Simulation summary

the gas-phase abstraction Rh(MeCp)(chd) + NH2 → Rh(cyclo[CH2CHCHCHCHCH])(MeCp) + NH3, chd: 1,3-cyclohexadiene
functional: ωB97M-V//ωB97X-D3(BJ)
Eckart tunnelling factor κ at 100 °C for the highest TS: 0.44
Eckart tunnelling factor κ at 200 °C for the highest TS: 0.48
Eckart tunnelling factor κ at 300 °C for the highest TS: 0.51
Eckart tunnelling factor κ at 400 °C for the highest TS: 0.53

amorphous In-Ga oxide (In:Ga = 2:1), Ga atom (neighbours O at 1.82, 1.83, 1.83 and 1.94 Å; nearest metal Ga at 3.00 Å; 3.17 Å from the defect) at interstitial H (charge +1; as a hydroxyl; nearest metals In at 2.5 Å, In at 2.6 Å, In at 2.7 Å, In at 2.7 Å and Ga at 3.2 Å)
functional: HSE06 ΔSCF on r2SCAN geometries
remark: not checked against measurements; a learned potential made the glass; without the cell's charged background, about 0.2 eV higher per unit of positive charge
Ga 2p core-level binding energy shift relative to the Ga average in the defect-free film: 0.38 eV

cubic ordered Ga0.75Al0.25P (P-43m, cubic), F_i, ordered alloy, chemical potentials referenced to the elemental phases
functional: HSE
remark: a lower state may be missing; not checked against measurements
midgap formation energy: -2.17 eV
most stable charge state with the Fermi level at midgap: -1 e
defect formation energy of the +1 charge state for E_F at the valence band edge: -2.03 eV
defect formation energy of the -1 charge state for E_F at the valence band edge: -1.03 eV

the reaction Mo(CH2CHCH2)Cp(CO)2* → Mo(cyclo[CCHCHCHCH])(CH2CHCH2)(CO)2* + H* on Mo(321) precovered with 10.8 O per nm², 1.67 nm² cell
functional: harmonic transition-state theory on rev-vdW-DF2
remark: this method missed its lab check on clean surfaces' barriers; an adsorbed state may be short-lived; it may split as it lands; the barrier may be far too high, as the path may not begin at the reactant's lowest pose; may be too fast, as any rise to the separated fragments isn't counted
200 °C forward rate constant, log10(k/s⁻¹): 3.0
300 °C forward rate constant, log10(k/s⁻¹): 4.2
400 °C forward rate constant, log10(k/s⁻¹): 5.1

gas-phase abstraction reaction of Br atoms with SiH2Cl2 to give SiHCl2 and HBr
functional: r2SCAN-D4//ωB97X-D3(BJ)
enthalpy of reaction at 298 K: -0.8 kJ/mol

H-terminated Ge(111) with one H per top-layer Ge atom, etch step (*Ge)GeCl3 + H(g) → *Ge• + GeHCl3(g) (H• breaking the last Ge-Ge back bond), 1.25 nm² surface cell
functional: RPBE//r2SCAN+rVV10
remark: not checked against measurements
energy of adsorption before the reaction step (negative if bound): 0.07 eV
overall reaction energy at the most favorable site found, separated reactants to separated products: -1.37 eV

chlorine substituting for oxygen in amorphous indium gallium zinc oxide (In:Ga:Zn = 1:3:6), average over sites
functional: HSE06 + transition-state theory with r2SCAN prefactors
remark: a learned potential made the glass; not checked against measurements; a lower hop is often missed; one hop doesn't show how mobile it is
log10 Γ for the lowest-barrier hop of Cl to another site, Γ in s⁻¹, q = +1, 100 °C: -3.6
log10 Γ for the lowest-barrier hop of Cl to another site, Γ in s⁻¹, q = +1, 250 °C: 1.3
log10 Γ for the lowest-barrier hop of Cl to another site, Γ in s⁻¹, q = +1, 400 °C: 3.9

gas-phase conversion of Sn(CH3)3(NH2) to Sn(CH3)2(NH2)2 via protonolysis by NH3 with release of CH4
functional: ωB97X-D3(BJ)
entropy of reaction at 298 K and 1 bar: -15.3 J/(mol K)
zero-point energy difference (products minus reactants): -0.8 kJ/mol

amorphous In-Ga-Zn oxide (In:Ga:Zn = 1:4:1), O atom (bonded to 1 In, 1 Ga and 2 Zn; 3.07 Å from the defect) at interstitial H (charge -1; as H on metal; nearest metals In at 1.7 Å, Ga at 2.6 Å, In at 2.7 Å, Ga at 2.8 Å and Zn at 2.8 Å)
functional: r²SCAN
remark: not checked against measurements; a learned potential made the glass; usually not the lowest form at this charge; without the cell's charged background, about 0.2 eV higher per unit of positive charge; with the core hole its sign may differ
initial-state O 1s binding energy relative to the average for oxygen in the defect-free film: -0.21 eV
initial-state chemical shift of the O 1s XPS binding energy from the same atom's defect-free value: -0.04 eV

TaBr* → Ta* + Br* on Al-terminated Al3Ta(110) with 6.5 Al/nm² preadsorbed, surface cell area 1.4 nm²
functional: harmonic transition-state theory on optB88-vdW//rev-vdW-DF2
remark: the same calculation in rev-vdW-DF2 missed its lab check on clean surfaces' barriers; the barrier may be too high, as the path starts above the reactants' lowest state; the surface itself rearranges
200 °C forward rate constant, log10(k/s⁻¹): 1.7
300 °C forward rate constant, log10(k/s⁻¹): 3.6
400 °C forward rate constant, log10(k/s⁻¹): 4.8

adsorbate-free Nb(110) surface, ordered monolayer of the thiol C10H5F17S (R-SH → RS* + ½ H2, R = 1H,1H,2H,2H-perfluorodecyl), 3.72 molecules per square nanometre, with 2 in the computational cell
functional: optB88-vdW on rev-vdW-DF2 geometries
remark: not checked against measurements; noisy by about 0.05 eV
substrate work function before coating: 4.70 eV

F-43m SiGe containing 3.7×10²⁰ cm⁻³ of Mg_Ge defects (1.56% of Ge sites), chemically ordered alloy, periodic neutral impurities, r2SCAN lattice of the undoped host, spin-orbit coupling neglected
functional: TASK on r2SCAN geometries
remark: not checked against measurements; its carriers are neither clearly free nor bound
net magnetisation per impurity atom: 1.41 Bohr magnetons
atom-resolved magnetic moment M(Mg): 0.04 Bohr magnetons
magnetic moment on the atoms neighboring Mg: 0.28 Bohr magnetons

polar Pca2_1 Hf0.5Zr0.5O2(001) slab between the Ti faces of two TiN(111) electrodes shorted together, 8 cation planes thick, ordered alloy, rock-salt TiN strained to fit the film, single domain, polarization counted from cubic fluorite, with Sn in place of all the outermost cations at its top interface, polarized toward the top interface
functional: LDA on r2SCAN+rVV10 geometries
remark: not checked against measurements; an interface reacted; the reference film became distorted at an interface
n-type Schottky barrier shift at the top interface with respect to the stoichiometric case: 1.28 eV

β-PbF2(111), reaction Pb* + 2 F* + CO(g) → Pb vacancy + PbF2(CO)(g) at a top Pb atom (originally bonded to 7 F), 1.35 nm² cell
functional: RPBE//r2SCAN+rVV10
remark: not checked against measurements; the vacancy's form may be peculiar to r2SCAN+rVV10
overall energy of reaction per atom etched: 2.88 eV

hydroxylated wurtzite ZnO(0001) (5.6 bridging OH nm⁻²), reaction O-SnI3* + H2O → O-SnI2(OH)* + HI (co-reactant's ligand exchange; following O-H* + SnI4 → O-SnI3* + HI; the grafted Sn is bonded to two O of the surface; one surface proton has also moved), 1.08 nm² surface cell
functional: rev-vdW-DF2//r2SCAN+rVV10
remark: not checked against measurements; other bonds change too; the polar slab has an unscreened field
E_rxn (separated products vs. separated reactants): 1.22 eV
ΔE_rxn from the separated reactants to the adsorbed products, prior to desorption: 0.82 eV
energy required to desorb the gaseous product: 0.40 eV

amorphous Al2O3 with a surface fluorine density of 7.2 nm⁻², O atom (bonded to C) of intact adsorbed CO2, areal coverage of 0.90 per square nanometer
functional: r2SCAN ΔSCF on r2SCAN+rVV10 geometries
remark: its lab check passed, but had no case like this; one small patch, and a learned potential made the glass; the surface is metastable, as it has a lower form
initial-state component of the O 1s binding energy shift with respect to the substrate line: 3.13 eV

hexagonal osmium (Os) (P63/mmc, hexagonal), Co_Os at the (0001) I2 stacking fault
functional: r²SCAN
remark: this method missed its lab check; the reference site may not be converged
change in fault energy per 1% of sites, estimated for a dilute random solid solution: -10.7 mJ/m²

HfF4(100), ligand transfer F* + Al(CH3)3 → CH3* + AlF(CH3)2, which hands CH3 to a top Hf atom (originally bonded to 6 F; already with 2 CH3 in place of as many F), 1.52 nm² surface cell
functional: HSE06-D3(BJ)//r2SCAN+rVV10
remark: not checked against measurements
energy of adsorption before the reaction step (negative if bound): -1.30 eV
ΔE (separated reactants → separated products, most stable surface structure found): 0.94 eV

elementary step Rh(hfac)(CO)2* → Rh(hfac)(CO)* + CO* on B-precovered Rh(111) (23.5 B/nm²), 1.57 nm² cell, hfac: hexafluoroacetylacetonate
functional: harmonic transition-state theory on rev-vdW-DF2
remark: this method missed its lab check on clean surfaces' barriers; the layer has a lower arrangement that the search missed; the barrier may be too high, as the path starts above the reactants' lowest state; the surface itself rearranges; the search may have missed a lower arrangement of the layer; may be too fast, as any rise to the separated fragments isn't counted
log10 of the reaction probability per gas-surface collision at 300 °C: 0.0

cubic ordered In0.25Al0.75As (P-43m, cubic), Si_In, ordered alloy
functional: r2SCAN with HSE06 band edges
remark: a charge may not be stable; a further charge may be stable; this method missed its lab check
most positive stable charge state: 1 e
lowest stable defect charge state: -1 e

gaseous SiCpH2, name: (cyclopentadienyl)dihydridosilicon
functional: binary-encounter-Bethe (BEB) theory on G0W0 levels//ωB97X-D3(BJ)
remark: not checked against measurements
total electron ionization cross section at 50 eV: 16.2 Å²
total electron ionization cross section at 70 eV: 16.7 Å²
total electron ionization cross section at 100 eV: 15.9 Å²
total electron ionization cross section at 200 eV: 12.2 Å²
total electron ionization cross section at 500 eV: 6.97 Å²
total electron ionization cross section at 1000 eV: 4.18 Å²

cluster of 5 Zn atoms on Cu(100), lowest total energy among the structures sampled, no cluster-surface reaction
functional: GGA-PBEsol
remark: the same calculation in r2SCAN+rVV10 missed its lab check; a larger cell may hold a lower, longer shape
energy released per atom when isolated adatoms aggregate into the cluster (positive if exothermic): 0.12 eV
detachment energy of one atom to an isolated adatom: 0.19 eV
formation energy per metal atom (reference: bulk metal): -0.17 eV
binding energy per atom relative to free atoms (positive = bound): 1.75 eV
energy required to break up into separate 3- and 2-atom clusters on the surface: 0.15 eV

reactant complex of the gas-phase protolysis Co(Me-amd)2 + N2H4 → Co(Me-amd)(NH2NH) + HMe-amd, quartet; HMe-amd: N,N'-dimethylacetamidine, Me-amd: N,N'-dimethylacetamidinate
functional: r2SCAN-D4//ωB97X-D3(BJ)
remark: not checked against measurements
enthalpy minus the summed enthalpies of the isolated reactants, all at 298 K: -53.4 kJ/mol

a-InGaZnO (In:Ga:Zn = 4:1:1), O atom (bonded to 3 In and 1 Zn; 3.14 Å from the defect) at interstitial H (charge +1; as a hydroxyl; nearest metals Ga at 2.3 Å, Ga at 2.6 Å, In at 2.7 Å, Zn at 3.2 Å and In at 3.2 Å)
functional: LAK on r2SCAN geometries
remark: such values missed their lab check; a learned potential made the glass
¹⁷O C_Q: -2.94 MHz

reaction Ir(C2H4)2(Cp)* + O* → Ir(cyclo[CCHCHCHCH])(C2H4)2* + OH* on Ir(100)
functional: harmonic transition-state theory on rev-vdW-DF2
remark: this method missed its lab check on barriers; an adsorbate's ring lies on the surface, and has nearly left its metal; DFT didn't follow the whole path
log10 of the reverse rate constant in s⁻¹ at 300 °C, per site at unit coverages: -18.2

aluminium nitride (AlN), Ir_Al, total magnetic moment 3 μB for q = -1 and 2 μB for q = -2
functional: DD-r2SCAN
remark: such values missed their lab check
emission FWHM at 0 K for hole capture in charge state -2: 0.45 eV

gas-phase dissociative electron attachment e⁻ + Mo(CO)4(py) → Mo(CO)3(py)⁻ + CO, py: pyridine
functional: PBE0-D3(BJ)//ωB97X-D3(BJ)
remark: not checked against measurements
reaction threshold energy from thermochemistry at 0 K: 0.17 eV

hydroxylated (-111) face of monoclinic-phase HfO2 with singly coordinated OH at 2.3 nm⁻² and bridging OH at 2.3 nm⁻², band of the bend of OH bonded to two Hf (the higher in wavenumber of 2 such; one mode per cell) at the reacting site before the step O-H* + GaEt3 → O-GaEt2* + C2H6, cell area 1.3 nm²
functional: GGA-PBEsol
remark: such values missed their lab check in r2SCAN+rVV10
vibrational frequency in the harmonic approximation: 1147 1/cm

reaction Al(N(CH3)2)2(dmap)* → Al(N(CH3)2)(dmap)* + N(CH3)2* on Al-terminated NiAl(100), dmap: 1-dimethylamino-2-propoxide
functional: harmonic transition-state theory on RPBE//rev-vdW-DF2
200 °C forward rate constant, log10(k/s⁻¹): 4.8
300 °C forward rate constant, log10(k/s⁻¹): 6.1
400 °C forward rate constant, log10(k/s⁻¹): 7.0
log10 of the reverse rate constant in s⁻¹ at 300 °C, per site at unit coverages: 1.7
log10 of the reaction probability per gas-surface collision at 300 °C: -4.6

Ga2O3 in the amorphous state, Ga atom (bonded to 5 O; to 4 O without the defect; 3.89 Å from the defect) at an O vacancy (charge +2; the missing O was bonded to 3 Ga; nearest metals Ga at 2.4 Å, Ga at 2.7 Å, Ga at 2.8 Å, Ga at 3.0 Å and Ga at 3.0 Å)
functional: LAK on r2SCAN geometries
remark: such values missed their lab check; a learned potential made the glass
⁷¹Ga quadrupole coupling constant (C_Q): 14.7 MHz

hexagonal zirconium boride (ZrB2) (P6/mmm, hexagonal), Cd solute, chemical potentials bounded by the elemental phases or spontaneous vacancy formation, competing compounds not considered
functional: optB86b-vdW on r2SCAN geometries
remark: not checked against measurements; may not be converged with the cell's size; this route is in doubt
Zr-rich equilibrium activation enthalpy of interstitial diffusion, with its most stable site as the zero of energy: 10.68 eV
B-rich equilibrium activation enthalpy of interstitial diffusion, with its most stable site as the zero of energy: 12.96 eV

hydrogen-terminated silicon (110) surface (one H per topmost atom) after uptake of 0.8 HF per square nanometer, recoil ejection of SiHF from the surface, entire SiHF fragment knocked perpendicularly away from the surface, initially held by 2 Si–Si bonds with its Si atom 1.45 Å lower than the highest atom, lateral cell area 1.25 nm², 0 K
functional: r²SCAN
mean Si-Si bond length between it and the surface before the kick: 2.37 Å
initial Si-H bond length within the group: 1.49 Å
initial Si-F bond length within the group: 1.62 Å
Q_Bader(group) before recoil: -0.12 e